DFT results

Compound & System & Functional & Ionization energy [eV] & expt. \\
\hline
(110) gallium(III) antimonide surface & 17.3 Å film & PBE & 4.3 & ionisation energy 4.79 eV (single crystal, (110) face, 1x1 surface) \\